Simulation summary

crystal	space group	system	theory	remark	result
substitutional N on an O site near the amorphous SiO2/amorphous InGaZnO4 interface	-	site in the amorphous InGaZnO4 film, 6.5 Å off interface 1, bonds to 1 gallium, 1 indium and 1 zinc	TASK	one site in one model; includes a wider rearrangement of the stack; its depth differs with its charge; the same calculation in HSE06 missed its lab check	U_eff = E(q+1) + E(q−1) − 2E(q) at q = +1 -0.67 eV; U_eff = E(q+1) + E(q−1) − 2E(q) at q = 0 0.01 eV
amorphous Ga-Zn mixed oxide with a molar Ga-to-Zn ratio of 1:5	-	O atom (bonded to 1 Ga and 3 Zn; 3.15 Å from the defect) at interstitial H (charge +1; as a hydroxyl; nearest metals Zn at 2.4 Å, Zn at 2.5 Å, Zn at 2.5 Å, Zn at 2.6 Å and Zn at 2.8 Å)	HSE06 on r2SCAN geometries	such values missed their lab check; a learned potential made the glass; includes a lasting rearrangement of the glass	¹⁷O quadrupole coupling C_Q (eQV_zz/h) 3.87 MHz
Ru2Al3	I4/mmm, No. 139	Ni_Al defect, lowest-energy inequivalent site	r2SCAN meta-GGA	-	net Bader charge of nickel -0.56 e; atomic magnetic moment of nickel 0.82 Bohr magnetons; V_rel -3.1 Å^3; shortest Ni-Al interatomic distance 2.54 angstrom; shortest Ni-Ru interatomic distance 2.57 angstrom
Si2Cl6 decomposition (Si2Cl6* → 2 SiCl3*) on Si-terminated TaSi2(10-12) predosed with 6.5 CH3 per nm²	-	A = 1.53 nm²	rev-vdW-DF2	the surface itself rearranges; the barrier may be too low, as DFT didn't follow the whole path	stretched Si–Si distance of the dissociating bond in the transition state 4.85 angstrom; abs(ν_imag) at the TS, rigid slab 21 cm^-1; transition-state net Bader charge of the adsorbate -1.01 e; zero-point energy correction to the forward activation energy -0.10 eV
amorphous In-Ga mixed oxide with a molar In-to-Ga ratio of 2:1	-	O atom (neighbours Ga at 1.89 Å (which has 6 O), In at 2.23 Å (6 O), In at 2.26 Å (6 O), In at 2.28 Å (4 O); 3.51 Å from the defect) at an O vacancy (charge 0; the missing O was bonded to 2 In and 2 Ga; nearest metals In at 1.7 Å, Ga at 1.7 Å, In at 2.1 Å, Ga at 2.9 Å and Ga at 3.6 Å), smeared by 1 eV, energy axis anchored to the peak position measured for ZnO	r2SCAN with half a core hole	such values missed their lab check; a learned potential made the glass; includes a lasting rearrangement of the glass	oxygen K-edge XAS onset (0.25 Mb cross-section threshold) 531.36 eV; O K-edge absorption centroid position in the 528–548 eV window 538.62 eV; O K-edge XANES peak energy (peak 1 of 3) 534.2 eV; energy of the 2nd of 3 maxima in the oxygen K-edge X-ray absorption spectrum 537.6 eV; energy of the 3rd of 3 peaks in the O K-edge XAS spectrum 539.8 eV
MgO	-	Hf_Mg defect, charge 0, spin 1, about C2h symmetry, nucleus: Mg with 6 O at 2.10 to 2.18 Å, 2.95 Å from the atom with the most spin, mean of 2 alike	PBEsol on HSE06 geometries	another electronic state than HSE06's; not a gapped ground state in this method; the isotropic part lacks core polarization	isotropic HFCC of magnesium-25 -5.42 MHz; anisotropic ²⁵Mg hyperfine coupling constant b (A∥ = a + 2b) -0.25 MHz
H3PO4 attack on a SiF3-OSiH3 cluster representing SiO2 with Si–O bond rupture in aqueous medium	-	associative attack at 1 molar etchant, with 4 more water molecules included explicitly	r2SCAN-D4/SMD//B3LYP-D4	this method missed its lab check; the change with temperature is unreliable	log10 of the Eyring rate constant per bond (s⁻¹) at 80 °C and 1 M etchant 5.6; log10 of the Eyring rate constant per bond (s⁻¹) at 160 °C and 1 M etchant 4.9
stibnite Sb2S3	-	Nb_Sb defect, Wyckoff position 4c, coordinated by 5 S at an average distance of 2.70 Å	r2SCAN+rVV10 with HSE06 band edges	a charge may not be stable; a further charge may be stable; the carriers may be the host's own	lowest stable net charge -4 e
a-InGaZnO (In:Ga:Zn = 2:1:3)	-	Zn atom (bonded to 4 O; 3.45 Å from the defect) at interstitial H (charge +1; as a hydroxyl; nearest metals Zn at 2.5 Å, Zn at 2.5 Å, Zn at 2.6 Å, In at 2.7 Å and In at 3.2 Å)	HSE06 on r2SCAN geometries	such values missed their lab check; a learned potential made the glass; includes a lasting rearrangement of the glass	⁶⁷Zn NMR quadrupolar coupling parameter C_Q 51.9 MHz
SiH2CH3 adsorbed on Si-terminated Mo3Si(110) precovered with 17.7 Mo per nm²	-	A = 1.35 nm²	rev-vdW-DF2	this method missed its lab check on clean surfaces; an adsorbed state may be short-lived	formation energy E_f with respect to gaseous CH4, SiH4 and H2 -1.67 eV; weakening of adsorption relative to the clean surface (positive if weaker) -0.59 eV
SiCl4* → SiCl3* + Cl* on the Si-terminated tetragonal MoSi2(112) surface with 8.1 CO/nm² preadsorbed	-	A = 1.24 nm²	r2SCAN+rVV10//rev-vdW-DF2	the same calculation in rev-vdW-DF2 missed its lab check on clean surfaces' barriers; the surface itself rearranges; the layer rearranges into a lower form than its reference; an adsorbed state may be short-lived; the layer has a lower arrangement that the search missed; counts from the reactant's rearranged layer; the top may be too high, as its layer is in a higher form than the reactant's; may include a further rebuilding of the surface	activation barrier relative to the adsorbed reactant 1.38 eV
the reaction HF* → F* + H* on Al-terminated RuAl(100) precovered with 14.9 F per nm²	-	1.07 nm² cell	harmonic transition-state theory on r2SCAN+rVV10//rev-vdW-DF2	the same calculation in rev-vdW-DF2 missed its lab check on clean surfaces' barriers; the surface itself rearranges; the layer rearranges into a higher form than its reference, and a lower one may exist	decadic logarithm of the forward rate coefficient in s⁻¹ at 200 °C 6.3; decadic logarithm of the forward rate coefficient in s⁻¹ at 300 °C 7.2; decadic logarithm of the forward rate coefficient in s⁻¹ at 400 °C 7.8; log10 of the backward rate constant in site⁻¹ s⁻¹ at 300 °C and unit coverages -2.2; log10 of the reactive sticking coefficient at 300 °C, neglecting site blocking by the layer -4.3